DFT results

According to r²SCAN, Ga8Cu3Y3 [C2/m] has an Y 4d PDOS at E_F (states/eV/Y atom) of 0.67, a Cu 3d PDOS at E_F (states/eV/Cu atom) of 0.13, a Ga 4s PDOS at E_F (states/eV/Ga atom) of 0.049 and a Ga 4p PDOS at E_F (states/eV/Ga atom) of 0.22.
At the r²SCAN level, Zn2AuCu2 [P4/mbm] shows a Cu 3d PDOS at E_F (states/eV/Cu atom) of 0.061, an Au 5d PDOS at E_F (states/eV/Au atom) of 0.088 and a Zn 3d PDOS at E_F (states/eV/Zn atom) of 0.006.
According to r²SCAN, Cd2PdMg6 [P-62m] has a Pd 4d PDOS at E_F (states/eV/Pd atom) of 0.10 and a Cd 4d PDOS at E_F (states/eV/Cd atom) of 0.004.
According to r²SCAN, Al2Cu3PdTi2 [P-4m2] has a Ti 3d PDOS at E_F (states/eV/Ti atom) of 0.71, a Pd 4d PDOS at E_F (states/eV/Pd atom) of 0.14, a Cu 3d PDOS at E_F (states/eV/Cu atom) of 0.069 and an Al 3p PDOS at E_F (states/eV/Al atom) of 0.17.
At the r²SCAN level, HfNi2ZnAl4 [I4/mmm] shows a Hf 5d PDOS at E_F (states/eV/Hf atom) of 0.92, a Ni 3d PDOS at E_F (states/eV/Ni atom) of 0.48, a Zn 3d PDOS at E_F (states/eV/Zn atom) of 0.018 and an Al 3p PDOS at E_F (states/eV/Al atom) of 0.20.
At the r²SCAN level, Sc4Ti2N3S3 [C2/c] shows a Sc 3d PDOS at E_F (states/eV/Sc atom) of 0.31, a Ti 3d PDOS at E_F (states/eV/Ti atom) of 0.89, a N 2p PDOS at E_F (states/eV/N atom) of 0.045 and a S 3p PDOS at E_F (states/eV/S atom) of 0.038.
According to r²SCAN, Ti2NbB6 [P6/mmm] has a Ti 3d PDOS at E_F (states/eV/Ti atom) of 0.57, a Nb 4d PDOS at E_F (states/eV/Nb atom) of 0.49 and a B 2p PDOS at E_F (states/eV/B atom) of 0.057.
At the r²SCAN level, Pd6MnW [P4/mmm] shows a W 5d PDOS at E_F (states/eV/W atom) of 1.21, a Mn 3d PDOS at E_F (states/eV/Mn atom) of 0.037 and a Pd 4d PDOS at E_F (states/eV/Pd atom) of 0.13.
At the r²SCAN level, ordered LaPt2Ge0.5Si1.5 [P-4m2] shows a La 5d PDOS at E_F (states/eV/La atom) of 0.69, a La 4f PDOS at E_F (states/eV/La atom) of 0.090, a Pt 5d PDOS at E_F (states/eV/Pt atom) of 0.31, a Ge 4s PDOS at E_F (states/eV/Ge atom) of 0.034, a Ge 4p PDOS at E_F (states/eV/Ge atom) of 0.23 and a Si 3p PDOS at E_F (states/eV/Si atom) of 0.41.
According to r²SCAN, Zn9Mg2Sr [R-3m] has a Sr 4d PDOS at E_F (states/eV/Sr atom) of 0.57 and a Zn 3d PDOS at E_F (states/eV/Zn atom) of 0.007.
At the r²SCAN level, Zn6Co6Y [Immm] shows an Y 4d PDOS at E_F (states/eV/Y atom) of 0.54, a Co 3d PDOS at E_F (states/eV/Co atom) of 0.28 and a Zn 3d PDOS at E_F (states/eV/Zn atom) of 0.007.
According to r²SCAN, Ag4Pd5Mg [P4/mmm] has a Pd 4d PDOS at E_F (states/eV/Pd atom) of 0.16 and an Ag 4d PDOS at E_F (states/eV/Ag atom) of 0.052.